Calculated properties

[r2SCAN] Y3Si6N11 (P4bm), (111) face, terminated by 2 N over 2 Si and, on the other side, terminated by Y over 2 N: mean surface energy = 2.04 J/m², mean tensile surface stress averaged over directions = -0.3 N/m
[r2SCAN] FeB-type YbCu (remark: One structure of this formula that might lie lower, YbCu (a second form in space group Pnma, with 40 atoms in its primitive cell), went uncalculated, so the energy above the hull may be too low): energy above hull = 0.0 meV/atom
[r2SCAN] LaAlGe (I41md), dilute Hf impurity (remark: it replaces La): heat of solution at saturation = 1.78 eV, change of volume = -17.0 Å³ per solute atom
[HSE06] TeO2 (Fdd2), Sn on Te's site (remark: further charges may be stable): transition level above valence band (0/-2) = 2.47 eV, transition level below conduction band (0/-2) = 1.93 eV
[HSE06] wurtzite-derived Zn3WN4, antisite N on the Zn sublattice, Wyck. 4b, frac. coords. 0.25 0.33 0.5: transition level above valence band (+3/+2) = 0.81 eV, transition level below conduction band (+3/+2) = 3.03 eV, transition level above valence band (+2/+1) = 0.84 eV, transition level below conduction band (+2/+1) = 3.00 eV, transition level above valence band (+1/0) = 1.49 eV, transition level below conduction band (+1/0) = 2.35 eV
[r2SCAN with HSE06 band edges] Ag2CdSiSe2S2 (C2), S vacancy: unpaired electrons (charge +2) = 0.00, unpaired electrons (charge 0) = 0.00, unpaired electrons (charge -1) = 1
[r2SCAN+U] CsBa2Cr2F11 (I4/mmm), (101) face, terminated by half a layer of Cs over 2 F, from the bulk band edges: ionization energy = 5.73 eV
[r2SCAN+rVV10 with HSE06 band edges] Bi2Te3 (C2/m), F-on-Te substitution, 4i site at (0.43, 0, 0.14), under the growth conditions most favorable for the defect: formation energy with Fermi level at valence band top (charge +1) = 0.46 eV, formation energy with Fermi level at valence band top (charge 0) = 0.99 eV, formation energy with Fermi level at valence band top (charge -1) = 1.87 eV
[r2SCAN] hexagonal HfB2, (0001) face, terminated by Hf over 2 B and, on the other side, terminated by 2 B over Hf: mean surface energy = 4.13 J/m², mean tensile surface stress averaged over directions = 0.8 N/m
[r2SCAN] CuSnIrS4 (Imma), (101) face, terminated by half a layer of Sn over Cu, from the bulk band edges: ionization energy = 5.03 eV
[r2SCAN] ScRe2O6 (P21/c), (100) surface, ending in O over Sc and, on the other side, ending in O over Re: mean surface energy = 1.98 J/m², mean tensile surface stress averaged over directions = 1.0 N/m
[HSE06] ordered Hf0.5Zr0.5O2 (Pc), Ta-Ga pair (Ta_Hf–Ga_Hf), chemically ordered alloy (remark: some electrons of Ga_Hf–Ta_Hf(-4) may be the host's own; the host may rearrange around Ga_Hf–Ta_Hf(-4); some electrons of Ta_Hf(-3) may be the host's own): binding energy (positive if they attract) (Ga_Hf(-1) + Ta_Hf(-3) → Ga_Hf–Ta_Hf(-4)) = -0.23 eV
[HSE06] wurtzite ZnO, F-Cl pair (F_O–Cl_O) (remark: shallow levels aren't counted): only stable charge = 2 e
[r2SCAN] CuSi64 (R-3m), (11-20) face, terminated by 16 Si over 16 Si and CuSi16: work function = 4.87 eV
[r2SCAN] Ca3MgPd3 (Cmcm), (001) face, terminated by half a layer of Mg over Pd: surface energy = 0.96 J/m2
[r2SCAN with HSE06 band edges] cation-ordered rock-salt Li3NbO4, Mg-on-Li substitution (remark: further charges may be stable): emission width at 300 K (hole capture at charge 0) = 0.70 eV